Computed values

Formula & Space group & Method & Bandwidth of hyperbolic dispersion [eV] & Average interband dielectric loss factor ε″ over the 800–2500 nm band \\
\hline
ScZnZr$_2$ & Immm, No. 71 & DFT-r2SCAN & 0.00 & 35 \\
Ag$_2$BiCa$_8$ & C2/m, No. 12 & DFT-r2SCAN & 0.00 & 33 \\
Al$_{12}$CaNi$_6$ & R$\bar{3}$m, No. 166 & DFT-r2SCAN & 0.00 & 45 \\
As$_2$MgPt$_7$ & I4/mmm, No. 139 & DFT-r2SCAN & 0.00 & 37 \\
Ag$_3$Ba$_2$PdSn$_4$ & P$\bar{4}$m2, No. 115 & DFT-r2SCAN & 0.00 & 28 \\
Au$_6$CaY$_5$ & Cmmm, No. 65 & DFT-r2SCAN & 0.00 & 27 \\
CaNi$_2$Zn$_2$ & I4/mmm, No. 139 & DFT-r2SCAN & 0.00 & 47 \\
Al$_3$CNi$_9$ & P4/mmm, No. 123 & DFT-r2SCAN & 0.00 & 60 \\
NiSc & Pnma, No. 62 & DFT-r2SCAN & 0.00 & 39 \\
Ga$_5$InMg$_8$ & I$\bar{4}$, No. 82 & DFT-r2SCAN & 0.00 & 91 \\
CuNiPt$_4$ & P4/mmm, No. 123 & DFT-r2SCAN & 0.00 & 56 \\
Ir$_5$Sc$_4$Ta & P4/mmm, No. 123 & DFT-r2SCAN & 0.00 & 39 \\
CaIn5 & Immm & DFT-r2SCAN & 0.00 & 78 \\
Au2GeBi & Pmmn & DFT-r2SCAN & 0.00 & 47 \\
AuSn4Te5 & I4/mmm & r2SCAN+rVV10 & 0.00 & 42 \\
YPtGa6 & P4/mmm & DFT-r2SCAN & 0.00 & 41 \\
InMgNi & Fddd, No. 70 & DFT-r2SCAN & 0.00 & 49 \\
AuMg$_2$Sc & Cmcm, No. 63 & DFT-r2SCAN & 0.00 & 44 \\
AgBa$_2$Ga & P4/mmm, No. 123 & DFT-r2SCAN & 0.00 & 33 \\
La2CoGa & Cmcm & DFT-r2SCAN & 0.00 & 50 \\
Rh3Zn8 & C2/m & DFT-r2SCAN & 0.00 & 33 \\
IrMg$_2$Ni$_3$ & P6$_3$/mmc, No. 194 & DFT-r2SCAN & 0.00 & 51 \\
P$_2$RhTi$_6$ & P$\bar{6}$2m, No. 189 & DFT-r2SCAN & 0.00 & 42 \\
AgBPt$_3$ & C2/m, No. 12 & DFT-r2SCAN & 0.00 & 40 \\